* NiLaSiN in P4/nmm, neutral La vacancy, supercell size: 32 atoms: HSE density of states within about 0.4 eV of the Fermi energy 0.311 states/eV per atom
* In₂CuMnS₄ (indium copper manganese sulfide) in I4̄2m, neutral In vacancy, supercell size: 32 atoms: HSE density of states within about 0.4 eV of the Fermi energy 0.128 states/eV per atom, spin polarisation of the electronic states near the Fermi level -19.86 %, M_tot per cell 19.65 Bohr magnetons, maximum local spin moment 4.415 Bohr magnetons
* HoNi₄Au intermetallic in F4̄3m: r²SCAN density of states within about 0.4 eV of the Fermi energy 1.052 states/eV per atom, spin polarisation of the electronic states near the Fermi level -46.09 %, maximum local spin moment 3.836 Bohr magnetons
* CrIn2Se4 in Imma: LDA density of states within about 0.4 eV of the Fermi energy 0.321 states/eV per atom, spin polarisation of the electronic states near the Fermi level 23.01 %, maximum local spin moment 3.672 Bohr magnetons
* Sc3Sn4Si in P-6: GGA-PBEsol density of states within about 0.4 eV of the Fermi energy 0.620 states/eV per atom
* YRh₃P (yttrium rhodium phosphide) in I4mm, substitutional Ag on the Rh site (12-fold site), 1/15 substitution: GGA-PBEsol density of states within about 0.4 eV of the Fermi energy 0.531 states/eV per atom
* HfMnPd₆ intermetallic in P6₃/mmc, substitutional Cr on the Mn site, 25% Cr doping: GGA-PBEsol density of states within about 0.4 eV of the Fermi energy 0.710 states/eV per atom, spin polarisation of the electronic states near the Fermi level 21.83 %, M_tot per cell 14.05 Bohr magnetons, maximum local spin moment 3.869 Bohr magnetons
* W₄IrRh₃Ni₁₆ intermetallic in P4̄3m: SG4 density of states within about 0.4 eV of the Fermi energy 1.060 states/eV per atom
* GeSi₅C₆ in Cm, substitutional Al on the Si site (site 4 of 5), 4% Al doping: SCAN+rVV10 density of states within about 0.4 eV of the Fermi energy 0.066 states/eV per atom
* ZrTiVN3 in P3m1, C substituting for N (next to 3 Ti and 3 V), 1 in 12: OFR2 density of states within about 0.4 eV of the Fermi energy 0.468 states/eV per atom
* L12 Ni₃Mn: GAM density of states within about 0.4 eV of the Fermi energy 0.999 states/eV per atom, spin polarisation of the electronic states near the Fermi level -45.95 %, maximum local spin moment 3.594 Bohr magnetons [observed: ordered moment 3.2 μB (for Mn, ordered alloy)]
* SnZnGe2O6 in R3, neutral Sn vacancy, 40-atom cell: r²SCAN density of states within about 0.4 eV of the Fermi energy 0.014 states/eV per atom
* NbTaSi₃C₅ in P3m1, neutral Li at an interstitial site, supercell size: 40 atoms: r2SCAN+rVV10 density of states within about 0.4 eV of the Fermi energy 0.290 states/eV per atom
* HfPd₃Ga₂ intermetallic in P3̄m1, neutral Pd vacancy (next to 7 Ga, 1 Hf and 6 Pd), supercell size: 36 atoms: r2SCAN+SOC density of states within about 0.4 eV of the Fermi energy 0.421 states/eV per atom
* antiperovskite PtFe₃N, substitutional C on the N site, 12.5% C doping: GGA-PBEsol density of states within about 0.4 eV of the Fermi energy 0.873 states/eV per atom, spin polarisation of the electronic states near the Fermi level -51.40 %, M_tot per cell 63.55 Bohr magnetons, maximum local spin moment 2.315 Bohr magnetons
* cubic antiperovskite SnBa₃N, neutral N vacancy, supercell size: 40 atoms: GGA-PBEsol (remark: doubtful) density of states within about 0.4 eV of the Fermi energy 0.905 states/eV per atom
* LaScZn₄ intermetallic in F4̄3m, neutral antisite Sc on the La sublattice, supercell size: 24 atoms: r2SCAN+SOC density of states within about 0.4 eV of the Fermi energy 0.675 states/eV per atom
* PdCu₂In intermetallic in P4/mmm: GAM density of states within about 0.4 eV of the Fermi energy 0.372 states/eV per atom
* YHf2Zn6 in P6/mmm: GGA-PBEsol (remark: doubtful: the average over energy may be far from the value at the Fermi level itself, and can even change the other way) density of states within about 0.4 eV of the Fermi energy 0.633 states/eV per atom
* FeIr₂Ni₈ intermetallic in C2/m: HISS density of states within about 0.4 eV of the Fermi energy 0.292 states/eV per atom, spin polarisation of the electronic states near the Fermi level -23.41 %, maximum local spin moment 3.450 Bohr magnetons
* Sc5Ga2Te in Fmmm, neutral Sc vacancy (12-fold site), 32-atom cell: HISS density of states within about 0.4 eV of the Fermi energy 0.744 states/eV per atom
* TaPd₇ intermetallic in C2/m, substitutional Li on the Pd site (next to 8 Pd and 4 Ta), 1/28 substitution: GGA-PBEsol density of states within about 0.4 eV of the Fermi energy 0.535 states/eV per atom
* NbWV₂S₈ (niobium tungsten vanadium sulfide) in P3m1, neutral O at an interstitial site, supercell size: 36 atoms: HSE06+D3(BJ) density of states within about 0.4 eV of the Fermi energy 0.099 states/eV per atom, spin polarisation of the electronic states near the Fermi level -32.56 %, M_tot per cell 8.785 Bohr magnetons, maximum local spin moment 1.160 Bohr magnetons
* YRuIn₃ intermetallic in Pm3̄m, substitutional Pt on the Ru site, 1/6 substitution: SOGGA density of states within about 0.4 eV of the Fermi energy 0.448 states/eV per atom
* TiNb₇ intermetallic in I4/mmm, substitutional Ta on the Nb site (site 2 of 3), 1/28 substitution: HSE density of states within about 0.4 eV of the Fermi energy 1.239 states/eV per atom
* Au2Ag in I4/mmm: optPBE-vdW (remark: doubtful) density of states within about 0.4 eV of the Fermi energy 0.282 states/eV per atom
* Mo₁₂PtAg₂Al intermetallic in P2/m: GGA-PBEsol density of states within about 0.4 eV of the Fermi energy 0.760 states/eV per atom
* V₅Al₂C₃ (vanadium aluminum carbide) in R3̄m, neutral Al vacancy, supercell size: 40 atoms: HSE density of states within about 0.4 eV of the Fermi energy 0.415 states/eV per atom
* Mg₃Pd intermetallic in P6₃cm, neutral antisite Pd on the Mg sublattice (site 4 of 4), supercell size: 24 atoms: r2SCAN+SOC density of states within about 0.4 eV of the Fermi energy 0.405 states/eV per atom
* La₅Zn₃ intermetallic in P4/mmm, substitutional Ga on the Zn site (site 1 of 2), 1/12 substitution: BEEF-vdW density of states within about 0.4 eV of the Fermi energy 1.157 states/eV per atom
* Ta₅Ni₄P₄ (tantalum nickel phosphide) in P1̄: OFR2 density of states within about 0.4 eV of the Fermi energy 0.402 states/eV per atom
* Sr₂In₂Bi₂As (strontium indium bismuth arsenide) in C2/m, neutral As vacancy, supercell size: 28 atoms: GGA-PBEsol density of states within about 0.4 eV of the Fermi energy 0.407 states/eV per atom